DFT results

Formula; Case; Method; Remark; Result
amorphous mixed oxide of indium, gallium and zinc in the atomic proportions 1:3:2; O atom (neighbours Ga at 1.82 Å (which has 4 O), Zn at 1.97 Å (4 O), In at 2.09 Å (5 O)), undefected host, quenched structure no. 2, broadening width 1 eV, energies corrected to reproduce the experimental peak in ZnO; r²SCAN with a full core hole; "not checked against measurements; a learned potential made the glass"; "absolute height of the 1st of 3 peaks in the oxygen K-edge absorption spectrum 0.97 Mb; O K-edge absorption cross section at the 2nd of 3 peaks 0.81 Mb; oxygen K-edge X-ray absorption cross section at peak 3 of 3 0.47 Mb"
bare Cu(111) versus methylated amorphous SiO2 (a model of SiOCH), with 2.8 Si-CH3 and 1.4 OH per nm²; "initial uptake of RuO4 after the inhibitor methanethiol (100 Pa; a full layer wherever it stays), precursor at 10 Pa"; transition-state theory on rev-vdW-DF2//r²SCAN+rVV10 (no better than guessing on published processes); "this method missed its lab check on sticking probabilities; first steps on ideal surfaces, not a film's selectivity; one patch of a glass that a learned potential made; the limits are for a further step that takes 1 s or no time; the slab may have a lower form; this approach missed its lab check on selectivity"; "minimum log10 ratio of the uptake rate on Cu(111) to that on SiOCH at 150 °C 11.0; upper estimate of log10 of the uptake rate on Cu(111) relative to SiOCH at 150 °C 13.7"